Computed values

According to DFT (r2SCAN), ZnNiPdCa2 (Imm2, orthorhombic) (-1.5% (001) biaxial strain) has a lattice constant a of 4.120 Å, a lattice constant b of 8.610 Å, a lattice constant c of 5.574 Å, a density of 5.218 g/cm³, a mean distance to the nearest neighbour of 2.669 Å and a shortest distance from Pd to its first shell of neighbours of 2.596 Å.